Q: What does rev-vdW-DF2 give for MoOCl3(ads) → MoOCl2(ads) + Cl(ads) on the Mo(321) surface (remark: this method missed its lab check; it probably has a faster way to split; no saddle, as the path falls straight to the products)?
A: The forward barrier on the proposed reaction coordinate, measured from the adsorbed reactant is 0.04 eV.

Task: estimate the r²SCAN+rVV10//rev-vdW-DF2 result for the reaction Ir(C2H4)2(Cp)* → Ir(cyclo[CCHCHCHCH])(C2H4)2* + H* on Ir(111) precovered with 5.0 O per nm² (1.61 nm² cell) (remark: the same calculation in rev-vdW-DF2 missed its lab check on clean surfaces' barriers; the barrier may be too low, as DFT didn't follow the whole path; no saddle, as the path falls straight to the products).
Answer: forward barrier on the proposed reaction coordinate, measured from the adsorbed reactant 0.08 eV

Task: estimate the optB88-vdW//rev-vdW-DF2 result for the reaction Al(CH3CH(CH2)CH3)3* → Al(CH3CH(CH2)CH3)2* + CH3CH(CH2)CH3* on Al/Sc-terminated Al3Sc(111) precovered with 3.4 N(CH3)2 per nm² (2.03 nm² cell) (remark: the same calculation in rev-vdW-DF2 missed its lab check on clean surfaces' barriers; the layer rearranges into a higher form than its reference, and a lower one may exist; the barrier may be far too high, as the top wasn't joined to the reactant; getting through the layer probably has a higher barrier; no saddle, as the path falls straight to the products).
Answer: forward barrier on the proposed reaction coordinate, measured from the adsorbed reactant 0.43 eV and energy of the highest point on the proposed path relative to the gas-phase reactant -0.30 eV

Task: estimate the RPBE//rev-vdW-DF2 result for *Al(C2H5)3Cl → *Al(C2H5)3 + *Cl on Ni2Al3(10-11) (Al-terminated) (remark: no saddle, and the path may rise further; a reactant or product has no intact minimum).
Answer: forward barrier on the proposed reaction coordinate, measured from the adsorbed reactant 0.34 eV

Task: estimate the optB88-vdW//rev-vdW-DF2 result for bond scission in SiH3CH3* to give CH3* and SiH3* on Si-terminated CoSi2(111) with a pre-existing Cl adlayer of 9.9 atoms per nm² (1.12 nm² cell) (remark: the same calculation in rev-vdW-DF2 missed its lab check on clean surfaces' barriers; the surface itself rearranges; the layer has a lower arrangement that the search missed; may include a further rebuilding of the surface; no saddle, and the path may rise further).
Answer: forward barrier on the proposed reaction coordinate, measured from the adsorbed reactant 3.47 eV

Task: estimate the optB88-vdW//rev-vdW-DF2 result for the surface reaction SiHF_ads → SiH_ads + F_ads on NiSi(010) terminated by both Ni and Si atoms (axis convention b < a < c) (remark: the same calculation in rev-vdW-DF2 missed its lab check; the barrier may be far too high, as the top wasn't joined to the reactant; no saddle, as the path falls straight to the products).
Answer: forward barrier on the proposed reaction coordinate, measured from the adsorbed reactant 0.40 eV

Task: estimate the r²SCAN+rVV10//rev-vdW-DF2 result for SiBrCH3(ads) → SiCH3(ads) + Br(ads) on the W(110) surface (remark: the same calculation in rev-vdW-DF2 missed its lab check; no saddle, as the path falls straight to the products).
Answer: forward barrier on the proposed reaction coordinate, measured from the adsorbed reactant 0.11 eV

Task: estimate the rev-vdW-DF2 result for transfer of a CH3CH(CH2)CH3 ligand from adsorbed Al(CH3CH(CH2)CH3)2(EtCp) to the Al-terminated NiAl(100) surface, leaving Al(CH3CH(CH2)CH3)(EtCp)* (remark: this method missed its lab check; a bond is so stretched that an adsorbate may be little more than its pieces; an adsorbate's ring lies on the surface, and has nearly left its metal; no saddle was found on the path).
Answer: forward barrier on the proposed reaction coordinate, measured from the adsorbed reactant 0.07 eV

Q: What does r²SCAN+rVV10//rev-vdW-DF2 give for H–I bond scission in adsorbed HI to give adatoms on fluorine-precovered Rh(111) (11.9 F atoms/nm²) (1.01 nm² cell) (remark: the same calculation in rev-vdW-DF2 missed its lab check on clean surfaces' barriers; an adsorbed state may be short-lived; no saddle, as the path falls straight to the products; the slab's lower magnetic state isn't used)?
A: The forward barrier on the proposed reaction coordinate, measured from the adsorbed reactant is 0.26 eV.

Q: What does r²SCAN+rVV10//rev-vdW-DF2 give for Al(CH3)2Cl(ads) → Al(CH3)Cl(ads) + CH3(ads) on the Al-terminated (110) surface of Al3Ti at a N(CH3)2 precoverage of 3.6 nm⁻² (1.4 nm² cell) (remark: the same calculation in rev-vdW-DF2 missed its lab check on clean surfaces' barriers; an adsorbed state may be short-lived; the layer rearranges into a higher form than its reference, and a lower one may exist; no saddle, as the path falls straight to the products)?
A: The forward barrier on the proposed reaction coordinate, measured from the adsorbed reactant is 0.12 eV.

Q: What does r²SCAN+rVV10//rev-vdW-DF2 give for the reaction Al(C2H5)3* → Al(C2H5)2* + C2H5* on Al/Co-terminated CoAl(110) precovered with 2.2 CH2CHCH2 per nm² (0.91 nm² cell) (remark: the same calculation in rev-vdW-DF2 missed its lab check on clean surfaces' barriers; an adsorbed state may be short-lived; no saddle, as the path falls straight to the products; the slab's lower magnetic state isn't used; the top lies below the separated reactants or products)?
A: The forward barrier on the proposed reaction coordinate, measured from the adsorbed reactant is -0.05 eV.